Task: estimate the SevenNet-l3i5 (machine-learned potential) result for sodium bismuth sulfide (No. 166).
Answer: lowest Γ-point phonon frequency excluding acoustic modes (imaginary reported as negative) 75.78 1/cm

Task: estimate the r2SCAN result for VMnB4 (No. 47).
Answer: mean density of states in a window of roughly ±0.4 eV centred on EF 0.357 states/eV per atom and largest single-site spin moment (m_max) 2.165 Bohr magnetons

Q: What does LDA give for MgCoO2 (R-3m) (remark: doubtful: it includes the strain energy of another functional's geometry)?
A: The formation energy is -1.93 eV/atom.

Q: What does WC give for CdBe3S4 (No. 156)?
A: The formation energy is -0.90 eV/atom.

Task: estimate the PET-MAD-S 1.6 (machine-learned potential) result for copper gallium sulfide (No. 156).
Answer: GH 30.91 GPa, polycrystalline Young's modulus (Hill) 81.57 GPa and E − E(I-42d) 109.9 meV atom⁻¹

Task: estimate the PBEsol result for FeGa13 (No. 12).
Answer: mean first-shell distance at the Ga site 2.933 Å

Task: estimate the LDA result for FeB-type TiSi (Pnma) (-3% uniaxial strain along [100]).
Answer: theoretical Eg 0.00 eV
In experiments on unstrained TiSi (Pnma), the band gap is 0 eV (metallic, no gap).

Task: estimate the HSE06 result for Cd3S2Se (No. 156).
Answer: theoretical Eg 1.53 eV

Q: What does rev-vdW-DF2 give for InAlN2 (R3m)?
A: The average electron effective mass is 0.11 m_e.

Task: estimate the revPBE result for FeCo2Ni (No. 187).
Answer: magnetic moment per atom 1.58 μB/atom

Q: What does MACE-MPA-0 (machine-learned potential) give for HfSnO4 (No. 115)?
A: The atomic volume is 11.5 Å^3/atom.

Q: What does MACE-MPA-0 (machine-learned potential) give for RuCuAl4 (No. 123)?
A: The lowest Γ-point phonon frequency excluding acoustic modes (imaginary reported as negative) is 113.0 1/cm.